When nitrogen incorporated on the oxygen sublattice (N_{O}) (next to 1 Mg and 3 Mo) in Mg2Mo3O8 (space group P63mc, #186) (1 in 16) is calculated with RPBE (remark: doubtful: it includes the strain energy of another functional's geometry), the energy of substitution is 3.05 eV.

When arsenic incorporated on the sulfur sublattice (As_{S}) in a sheet of SnS2 (tin(IV) sulfide) (1 in 24) is calculated with DFT-PBE, the cell length a is 3.696 Å, the out-of-plane distance between the outermost atoms is 3.248 Å, the mean dopant-site bond length (CN = 3) is 2.745 Å and the areal strain based on area per atom is 0.102 %.

We ran r²SCAN+D3(BJ) on a neutral Se-on-Cl antisite in Al2Se2ClBr (space group Pmm2) (under -1.2% of biaxial strain in the (001) plane (on the ordered crystal's own axes), 24-atom cell, from the pure elements) (remark: doubtful: it includes the strain energy of another functional's geometry) and found that its defect formation energy is 2.28 eV.

We ran DFT-PBEsol on a neutral S vacancy (site 2 of 2) in Zn2SeS (space group P3m1) (32-atom cell, from the pure elements) and found that its defect formation energy is 3.79 eV.

We ran DFT-PBE on silicon incorporated on the arsenic sublattice (Si_{As}) in Nb2AsP (space group Imm2, #44) (1 in 9) and found that its cell length a is 3.385 Å, its unit-cell parameter b is 3.434 Å, its cell parameter along the c axis is 11.57 Å, its mean dopant-site bond length (CN = 6) is 2.605 Å and its ΔV_atom/V_atom is -0.237 %.

We ran PBE+D3(BJ) on a two-dimensional (2D) nanosheet of PtPI (space group P3m1, #156) (2 layers) and found that its average nearest-neighbor distance is 2.551 Å and its mean layer spacing is 5.401 Å.

When oxygen incorporated on the arsenic sublattice (O_{As}) (site 4 of 4) in Ga5AlAs6 (space group R3, #146) (1 in 12) is calculated with WC (remark: doubtful: the moment doesn't fit the electron count, so bands are partly filled on this k-mesh), the total spin magnetic moment of the cell is 0.817 Bohr magnetons and the largest local magnetic moment (spin contribution) is 0.277 Bohr magnetons.

We ran AM05 on neutral antisite aluminum on the yttrium sublattice (Al_{Y}) in YAlO3 (yttrium monoaluminate) (space group Pnma, #62) (40-atom cell, from the pure elements) (remark: doubtful: it includes the strain energy of another functional's geometry) and found that its defect formation energy is 3.84 eV.